{"compound": "PtRh2CoAl4", "space_group": "C2/m, No. 12", "method": "PET-OMat-S (machine-learned potential)", "volume [Å³/atom]": 13.4}
{"compound": "shandite Co3Sn2Se2", "space_group": "R-3m", "system": "neutral Se vacancy, 28-atom cell, from the pure elements", "method": "DFT (r2SCAN)", "defect formation energy [eV]": 1.79}